Simulation summary

With rev-vdW-DF2, we obtain for Co/Si-terminated CoSi<sub>2</sub>(110) with adsorbed cyclo-C(CH<sub>2</sub>CH<sub>3</sub>)CH<sub>2</sub>CH<sub>2</sub>CH<sub>2</sub>CH<sub>2</sub> a net adsorbate charge (Bader partitioning of the electron density) of -0.55 e, a ΔWF on adsorption, 1.21 nm² per adsorbate of -0.59 eV and a largest harmonic frequency of the adsorbed species of 3009 cm⁻¹.

Calculations on InMe3 adsorbed on 4H-SiC(000-1), with one H on each top C atom (molecularly adsorbed at 1.02 per nm²) with r2SCAN+rVV10 yield a Bader net charge on the adsorbed molecule or its fragments of 0.00 e and an adsorption-induced vacuum level shift of 0.09 eV.

Calculations on adsorbed Ni(cyclo[CCHCHCHCH])(NO) on a NiAl(100) surface with an Al top layer with rev-vdW-DF2 (remark: an adsorbate's ring lies on the surface, and has nearly left its metal; some starts fell apart, so it may be short-lived) yield a net adsorbate charge (Bader partitioning of the electron density) of -3.35 e, a ΔWF on adsorption, 1.0 nm² per adsorbate of 0.13 eV and a largest harmonic frequency of the adsorbed species of 3113 cm⁻¹.

With rev-vdW-DF2, we obtain for atomic H adsorbed on Ru/Si-terminated CsCl-type RuSi(110) precovered with 12.3 Si per nm² (in-plane cell area 0.97 nm²) a net adsorbate charge (Bader partitioning of the electron density) of -0.61 e, a ΔWF on adsorption of -0.10 eV and a largest harmonic frequency of the adsorbed species of 1899 cm⁻¹.